Calculated properties

Formula  Space group  System  Theory  Result
AlInN2  P-4m2, tetragonal  -  DFT (PBEsol)  atomic volume 12.8 Å³ per atom
CaY2CrO6  R-3, rhombohedral  -  DFT (r2SCAN)  magnetic moment 0.20 μ_B/atom
ZnHgAsBr  P3m1, trigonal  -  DFT (PBEsol)  theoretical electronic band gap 0.00 eV
ZrHfGe2  Pmmn, orthorhombic  -  PET-MAD-S 1.6 (machine-learned potential)  heat of formation -0.52 eV/atom
La3Ir2  R-3, rhombohedral  -  BLYP  heat of formation -0.82 eV/atom
NaAgO  I4/mmm, tetragonal  -  DFT (PBE)  wavenumber of the lowest-lying optical phonon at the Brillouin zone centre (negative if imaginary) 55.10 cm⁻¹; direction-averaged optical dielectric constant 4.461; orientationally averaged refractive index in the long-wavelength limit 2.112
Pb2TiVS6  Pmm2, orthorhombic  +0.8% biaxial strain in the (001) plane  hybrid DFT (HSE06)  maximum local spin moment 0.984 μB
Ba3SrSn4O12  Pmm2, orthorhombic  -  DFT (PBEsol)  theoretical direct gap Eg,dir 1.287 eV
Ru4Ge3Sn  R3, rhombohedral  +2.4% biaxial strain in the (0001) plane  vdW-DF-cx  energy difference ΔE with respect to the unstrained lattice 16.80 meV atom⁻¹; average in-plane stress (σxx + σyy)/2 (tensile > 0) 7.089 GPa
NaMnBi  P4/nmm, tetragonal  -  DFT (r2SCAN)  atomic volume 26.2 Å³ per atom
cadmium fluoride (CdF2)  -  freestanding sheet, +3.2% uniaxial strain along a shortest lattice vector  DFT (PBE)  energy difference ΔE with respect to the unstrained lattice 3.604 meV atom⁻¹; σ2D (uniaxial, tensile positive) 1.118 N/m
BVCSn  P3m1, trigonal  -  PET-OMat-S (machine-learned potential)  elastic stiffness c44 3.62 GPa; Hill-averaged Poisson ratio 0.340